Calculated properties

La on Hf's site near the interface of monoclinic HfO2(001) on amorphous SiO2 (0.9 Å into the monoclinic HfO2 layer from interface 2, 7-fold coordinated by O) was studied in TASK (remark: one site in one model; involves a charge at which the stack's own anions bond to each other; the same calculation in HSE06 missed its lab check), where its (+1/-1) charge transition level above the VBM of monoclinic HfO2 equals 0.68 eV.